Task: estimate the r2SCAN result for ScNiP [Pnma].
Answer: N(E) within ~0.4 eV of EF 0.222 states/eV per atom

Q: What does r2SCAN give for HfTi2Ta3N6 [Pmm2] (+1.5% uniaxial strain along [001], other dimensions held)?
A: The N(E) within ~0.4 eV of EF is 0.386 states/eV per atom, the total energy per atom referenced to zero strain is 3.624 meV per atom and the uniaxial stress (tension positive) is 6.782 GPa.

Task: estimate the PBE result for HfTi3Ge2Si6 [P2] (at 12 GPa).
Answer: N(E) within ~0.4 eV of EF 0.336 states/eV per atom

Q: What does PBE give for In3Na5O4 [I4/mmm]?
A: The N(E) within ~0.4 eV of EF is 0.362 states/eV per atom.